Simulation summary

Calculations on CdAg2GeTe3Se [Cm, no. 8] with DFT-r2SCAN yield an average volume per atom of 30.7 Å^3/atom.